{"compound": "AgZn3", "space_group": "Pm-3m", "system": "(111) surface", "method": "r2SCAN", "surface energy per unit area [J/m2]": 0.64}
{"compound": "tetragonal BeSiB2As4", "space_group": "I-4", "system": "(001)-oriented surface", "method": "r2SCAN", "surface energy per unit area [J/m2]": 1.24}
{"compound": "VW7", "space_group": "Im-3m", "system": "(211) surface", "method": "r2SCAN", "surface energy per unit area [J/m2]": 3.73}
{"compound": "hexagonal HfVN3", "space_group": "P63/mmc", "system": "(0001)-oriented surface", "method": "r2SCAN", "surface energy per unit area [J/m2]": 1.17}
{"compound": "triclinic Cu2InAlSe3S", "space_group": "P1", "system": "(01-1)-oriented surface", "method": "r2SCAN", "surface energy per unit area [J/m2]": 0.45}
{"compound": "PSe", "space_group": "P21/c", "system": "(100) surface", "method": "r2SCAN+rVV10", "surface energy per unit area [J/m2]": 0.13}
{"compound": "monoclinic Cs5SiBiAs2", "space_group": "P21/m", "system": "(100)-oriented surface", "method": "r2SCAN", "surface energy per unit area [J/m2]": 0.18}
{"compound": "monoclinic HfTi2Nb4Mo", "space_group": "C2/m", "system": "(10-1)-oriented surface", "method": "r2SCAN", "surface energy per unit area [J/m2]": 2.28}
{"compound": "monoclinic Ba2Zn2ClF7", "space_group": "P21/m", "system": "(210)-oriented surface", "method": "r2SCAN", "surface energy per unit area [J/m2]": 0.49}
{"compound": "rhombohedral LiBe3NOF8", "space_group": "R3", "system": "(3-1-21)-oriented surface", "method": "r2SCAN+rVV10", "surface energy per unit area [J/m2]": 0.32}
{"compound": "orthorhombic CsRbCd3Te4", "space_group": "Ima2", "system": "(100)-oriented surface", "method": "r2SCAN+rVV10", "surface energy per unit area [J/m2]": 0.28}
{"compound": "rhombohedral CaGe2As2", "space_group": "R-3m", "system": "(0001)-oriented surface", "method": "r2SCAN+rVV10", "surface energy per unit area [J/m2]": 0.41}
{"compound": "cubic Ta7MnFe8Sb7Te", "space_group": "F-43m", "system": "(100)-oriented surface", "method": "r2SCAN", "surface energy per unit area [J/m2]": 2.10}
{"compound": "trigonal LuScTe2", "space_group": "P-3m1", "system": "(10-12)-oriented surface", "method": "r2SCAN+rVV10", "surface energy per unit area [J/m2]": 0.88}
{"compound": "monoclinic Cs2HgSiTe4", "space_group": "C2/c", "system": "(201)-oriented surface", "method": "r2SCAN+rVV10", "remark": "perhaps lowered by a distortion", "surface energy per unit area [J/m2]": 0.24}
{"compound": "monoclinic ZrTi3O8", "space_group": "P2", "system": "(010)-oriented surface", "method": "r2SCAN", "surface energy per unit area [J/m2]": 1.15}
{"compound": "trigonal YAlTeO6", "space_group": "P312", "system": "(11-22)-oriented surface", "method": "r2SCAN", "surface energy per unit area [J/m2]": 1.49}
{"compound": "orthorhombic Be2B2O5", "space_group": "Imm2", "system": "(110)-oriented surface", "method": "r2SCAN", "surface energy per unit area [J/m2]": 1.02}
{"compound": "CuHg2GaTe4", "space_group": "I-42m", "system": "(102) surface", "method": "r2SCAN+rVV10", "surface energy per unit area [J/m2]": 0.37}
{"compound": "rhombohedral Rb6ZnTl6Ge6", "space_group": "R-3", "system": "(11-20)-oriented surface", "method": "PBEsol", "surface energy per unit area [J/m2]": 0.16}
{"compound": "orthorhombic CoNiPt", "space_group": "Ama2", "system": "(113)-oriented surface", "method": "r2SCAN", "surface energy per unit area [J/m2]": 2.07}
{"compound": "rhombohedral Al7Si2P7", "space_group": "R3m", "system": "(21-31)-oriented surface", "method": "r2SCAN", "remark": "may be polar", "surface energy per unit area [J/m2]": 1.22}
{"compound": "tetragonal AgCuHgSnTe4", "space_group": "I-4", "system": "(101)-oriented surface", "method": "r2SCAN+rVV10", "surface energy per unit area [J/m2]": 0.42}
{"compound": "tetragonal Cs2MgHfO4", "space_group": "I-4", "system": "(112)-oriented surface", "method": "r2SCAN", "surface energy per unit area [J/m2]": 0.59}